DFT (PBE) predicts that cesium rubidium platinum chloride (Cs3RbPt2Cl12) (P-4m2, tetragonal) has a volume of 32 Å³ per atom. revTPSS gives SnCd4STe4 (R3m, rhombohedral) a density of states within about 0.2 eV of the Fermi level of 0.212 states/eV per atom.